the reaction SiI3CH3* → CH3* + SiI3* on Si-terminated C54-TiSi2(111) by harmonic transition-state theory on RPBE//rev-vdW-DF2 (remark: only an estimate, as no saddle converged) → log10 kb (s⁻¹ per site, unit coverages) at 300 °C -0.4, reactive sticking coefficient at 300 °C (log10) -19.7